Calculated properties

We ran DFT (PBEsol) on KLiZnO2 (space group #12) and found that its calculated direct band gap is 2.261 eV.
When LiScTe2 (space group Pmma) is calculated with r2SCAN+D3(BJ), the cell volume per atom is 25.5 Å³ per atom.
When MoNi3 (space group #166) is calculated with DFT (PBEsol), the magnetic moment per atom is 0.15 Bohr magnetons per atom.
We ran PET-OMat-S (machine-learned potential) on ruthenium monosilicide (RuSi) (space group #194) and found that its cell volume per atom is 14.3 Å³ per atom.
When C6H8As2 (space group #14) (at 2 GPa) is calculated with rVV10, the CBM effective mass is 0.42 m_0.
We ran SG4 on Ca2Zn4AlGa3 (space group #21) and found that its heat of formation is -0.32 eV per atom.
We ran DFT (PBEsol) on Mg2Co5O7 (space group #44) and found that its ρ is 4.866 g/cc, its mean nearest-neighbor separation is 1.912 Å, its a-axis lattice constant is 3.198 Å, its lattice parameter b is 22.22 Å, its c lattice constant is 4.372 Å and its average Co-site bond length (4 nearest neighbors) is 1.942 Å.
We ran WC on Pb3Cd2S3Te2 (space group #160) and found that its CBM effective mass is 0.20 m_0.
We ran evGW0@r2SCAN on C9H8ClNO3 (space group #2) (at 1.5 GPa) and found that its calculated direct band gap is 5.838 eV.
We ran HSE03 on LiRuSe3 (space group #148) and found that its calculated band-gap energy is 0.00 eV.
We ran PBEsol+SOC on TiVSn2S8 (space group P-3m1) and found that its density of states N(E) averaged over approximately E_F ± 0.4 eV is 0.331 states/eV per atom, its largest on-site spin moment is 1.178 Bohr magnetons and its maximum absolute m_orb over all atomic sites is 0.016 Bohr magnetons.
When C18H8B2N4O4 (space group P-1) (at 1 GPa) is calculated with DFT-LDA, the calculated band-gap energy is 0.37 eV.